Calculated properties

With r2SCAN meta-GGA, we obtain for intermetallic Y2NiIr6 [R-3m] a G of 88 GPa and an E of 234 GPa.
Calculations on NiPdBi2 [P-3m1] with r2SCAN meta-GGA yield a V/N of 21 Å³ per atom.
With DFT (PBE), we obtain for laurite (RuS2) a K_0 of 173 GPa.
Calculations on BiAuS2 (bismuth gold sulfide) [R-3m] with r2SCAN+rVV10 yield a net spin moment of 0.0 μB per atom.
Calculations on SiO2 [Cmc2_1] with r2SCAN meta-GGA yield a formation enthalpy of -3.0 eV/atom. In experiments on SiO2 (alpha, P3121), the formation enthalpy is -910.94 kJ/mol (298 K).
Calculations on La3Cu4ThO12 (lanthanum copper thorium oxide) [Im-3] with r2SCAN meta-GGA yield a V/N of 11 Å³ per atom.
Calculations on CuNiC2N4 [P2_1/c] with r2SCAN+rVV10 yield a largest atom-resolved magnetic moment of 1.46 μB, a spontaneous magnetization of 0.00 T, a Fermi-level spin polarization magnitude of 0.0 % and an energy of the lowest non-ferromagnetic order relative to the ferromagnetic state of -33 meV per magnetic atom.
Calculations on LuVO3 (lutetium vanadium oxide) [Pnma] with a test of r2SCAN+U's magnetic order (no splitting calculated) yield a HSE06 mean altermagnetic band splitting of 0.000 eV.
Calculations on CsSnBr3 (cesium tin bromide) [I4/mcm] with r2SCAN+rVV10 yield a calculated energy gap of 0.7 eV.
With r2SCAN meta-GGA, we obtain for GaTaO4 (gallium tantalum oxide) [Cmmm] (gap: HSE06, wavelength: 589, thickness: 500) a calculated E_P at the smallest direct gap of 0.00 eV.
Calculations on TlBSe2S [Cc] with optB86b-vdW yield a net spin moment of 0.0 μB per atom.
Calculations on BaYAgTe3 (barium yttrium silver telluride) [Cmcm] with r2SCAN+rVV10 yield a K_0 of 41 GPa.
With DFT (PBE), we obtain for β-MoAg2O4 a ρ_calc of 5.94 g/cm3, a ΔE vs. competing phases of 6 meV/atom and an atomization energy per atom of 4.58 eV/atom. In experiments on it, the density is 6.18 g/cm³ (cubic, 298 K).
Calculations on CsBaAu3Sb2 (cesium barium gold antimonide) [R-3m] with r2SCAN+rVV10 yield a V/N of 33 Å³ per atom.
With r2SCAN meta-GGA, we obtain for MgTe2 [P21/c] a net spin moment of 0.0 μB per atom.
Calculations on La2CuFeO6 (lanthanum copper iron oxide) [R-3] with r2SCAN meta-GGA yield a calculated smallest direct band-gap energy E_g,dir of 0.47 eV.
With r2SCAN meta-GGA, we obtain for FeTeSe [P2_13] (ISPIN = 1) a ρ_calc of 7.94 g/cm3 and an atomization energy per atom of 3.28 eV/atom.
Calculations on Hf3Ni2Ir3B2 (hafnium nickel iridium boride) [Pbam] with r2SCAN meta-GGA yield a net spin moment of 0.1 μB per atom.
With r2SCAN+rVV10, we obtain for LiBaSb (lithium barium antimonide) [P6_3/mmc] a ρ_calc of 4.66 g/cm3, a ΔE vs. competing phases of -69 meV/atom and an atomization energy per atom of 3.36 eV/atom.
With DFT (PBEsol), we obtain for SrTcRhSi2 [P4/nmm] a net spin moment of 0.0 μB per atom.
With r2SCAN+rVV10, we obtain for FeAlCl6 (iron aluminum chloride) [R3] a V/N of 22 Å³ per atom.
Calculations on KPt2Se3 [R-3m] with r2SCAN meta-GGA yield a G of 16 GPa and an E of 40 GPa.
Calculations on BaAl2Se4 (barium aluminum selenide) [Ama2] with r2SCAN+rVV10 yield a ρ_calc of 4.21 g/cm3, a ΔE vs. competing phases of 18 meV/atom and an atomization energy per atom of 4.43 eV/atom. Experimentally, BaAl2Se4 (P4/nnc) has a density of 4.18 g/cm³ (directly measured density).
With r2SCAN meta-GGA, we obtain for MgPt3B (magnesium platinum boride) [P-62m] a net spin moment of 0.0 μB per atom.